Computed values

- Zr₃Sn in Pm3̄m, (111) face, 7.6 Å film: r2SCAN+SOC E_vac − EF 4.04 eV
- MgSc₄C₂S in P6̄m2, (112̄0) face, 5.0 Å film: LDA E_vac − EF 3.34 eV
- HfCu2Si2 in I4/mmm, (100) surface, 7.4 Å film: PBEsol E_vac − EF 4.75 eV
- Nb₅Se₄ in I4/m, (110) face, 7.0 Å film: PBEsol E_vac − EF 3.63 eV
- YPd₂Au₈, (100) thin film, about 7 Å thick (on the ordered crystal's own axes): r2SCAN E_vac − EF 4.76 eV
- AuCu₅ in P6̄2m, (101̄0) face, 7.8 Å film: r2SCAN E_vac − EF 4.41 eV
- TaW₄ in I4/m, (100) face, 7.1 Å film: LDA E_vac − EF 4.26 eV
- tetragonal TaNi₃, (100) face, 7.2 Å film: vdW-DF2 E_vac − EF 4.94 eV